Calculations on Pb₃CaSe₂S₂ (P4/mmm) with DFT (PBEsol) yield a calculated density of 6.952 g/cm3, a mean distance to the closest neighbouring atom of 2.975 Å, a lattice parameter along the a axis of 5.950 Å, a lattice constant c of 5.963 Å and a mean bond length between the Pb site and its 6 nearest neighbours of 2.977 Å. Calculations on Zr₃NbO₈ (Pmm2) with DFT (PBE) yield a calculated density of 6.015 g/cm3, a mean distance to the closest neighbouring atom of 2.056 Å, a lattice parameter along the a axis of 3.609 Å, a lattice parameter b of 7.214 Å, a lattice constant c of 5.245 Å and a mean bond length between the Nb site and its 4 nearest neighbours of 2.029 Å. Calculations on Al₂Ga₃Sb₄As (R3m) with DFT (PBE) yield a calculated density of 4.754 g/cm3, a mean distance to the closest neighbouring atom of 2.627 Å, a lattice parameter along the a axis of 4.339 Å, a lattice constant c of 53.03 Å and a mean bond length between the Sb site and its 4 nearest neighbours of 2.675 Å. Calculations on InPdSi (I4mm) with DFT (PBEsol) yield a calculated density of 7.891 g/cm3, a mean distance to the closest neighbouring atom of 2.681 Å, a lattice parameter along the a axis of 3.098 Å, a lattice constant c of 10.94 Å and a mean bond length between the Pd site and its 4 nearest neighbours of 2.527 Å.